hydroxylated α-cristobalite SiO$_{2}$(101) (single silanols, 4.9 OH/nm²), band of the Si-O stretch of OH bonded to Si (mixed with the motion of the slab's own bonds; bend of OH bonded to Si; the higher in wavenumber of 2 such; 2 modes per cell) at the reacting site after the step O-HfBr3* + H2O → O-HfBr2(OH)* + HBr (earlier: HfBr4 binds at O-H and loses Br as HBr), cell covering 1.6 square nanometres by PBEsol (remark: not checked against measurements; the product may have lower forms) → infrared intensity (per cell, field normal to the surface) 8.9 km/mol